* ordered Hf0.5Zr0.25Ti0.25N in R-3m, (11-20) surface, t_film = 4.7 Å: DFT-HSE06 mean density of states in a window of roughly ±0.2 eV centred on E_F 0.518 states/eV per atom